Simulation summary

Crystal, System, Method, Remark, "lg A at 25 °C (prefactor A in s⁻¹, incl. ZPVE contribution)", log10 of the rate constant in s⁻¹ from the pre-reaction complex at 400 °C, "lg r at 400 °C (reaction frequency r per bond in s⁻¹, gas uptake equilibrated at 1 bar)", "lg A at 400 °C (prefactor A in s⁻¹, incl. ZPVE contribution)", log10 of the rate constant in s⁻¹ from the pre-reaction complex at 900 °C, "lg r at 900 °C (reaction frequency r per bond in s⁻¹, gas uptake equilibrated at 1 bar)"
amorphous SiN:H containing 20 at.% hydrogen (modeled as Si₄₄N₆₂H₂₆), "reaction Si-H + HBr → Si-Br + H2 of one molecule with one Si-H bond, at one 1.48 Å bond picked as typical, with the attacked Si bonded to 2 H and 2 N, and the leaving H to 1 Si", transition-state theory on r2SCAN+rVV10, not checked against measurements; the glass is a bond-switching model; other bonds change too; no tunnelling or back reaction, 13.1, 12.1, -9.4, 13.1, 12.5, -3.2
organosilicate glass (SiCOH) with CH3/Si = 2/3 (Si₂₇C₁₈O₄₅H₅₄ model), "reaction Si-O + HBr → Si-Br + H-O of one molecule with one Si-O bond, at one 1.62 Å bond picked as typical, with the attacked Si bonded to 3 O and 1 C, and the leaving O to 2 Si at an angle of 150° to the bond", transition-state theory on r2SCAN+rVV10, "not checked against measurements; the glass is a bond-switching model; rough, as the saddle's unstable mode wasn't resolved; no tunnelling or back reaction", 10.2, -0.9, -6.1, 10.9, 4.3, -1.3
a-SiCN:H with 39 at.% H (modeled as Si₃₆N₂₂C₂₈H₅₄), "reaction Si-CH3 + NH3 → Si-NH2 + CH4 of one molecule with one Si-CH3 bond, at one 1.86 Å bond picked for a low transition state, with the attacked Si bonded to 2 N and 2 C, and the leaving C to 3 H and 1 Si at angles of 110°, 111° and 112° to the bond", transition-state theory on r2SCAN+rVV10, not checked against measurements; the glass is a bond-switching model; no tunnelling or back reaction, 13.1, -3.4, -6.8, 11.9, 2.7, -1.4
organosilicate glass (SiCOH) with CH2 as a quarter of its bridges (modelled as Si32C16O48H32), "reaction Si-O + HCl → Si-Cl + H-O of one molecule with one Si-O bond, at one 1.63 Å bond picked for a low product, with the attacked Si bonded to 3 O and 1 C, and the leaving O to 2 Si at an angle of 148° to the bond", transition-state theory on r2SCAN+rVV10, "not checked against measurements; the glass is a bond-switching model; rough, as the saddle's unstable mode wasn't resolved; no tunnelling or back reaction", 10.9, -0.8, -6.9, 11.5, 4.6, -1.7